Calculated properties

crystal	symmetry	case	theory	formation energy [eV]
HfMgO$_{12}$Sc$_{6}$	C2, #5	neutral Hf antisite on the Sc site (site 2 of 4), 40-atom supercell, elemental reference states	SevenNet-l3i5 (machine-learned potential)	-0.13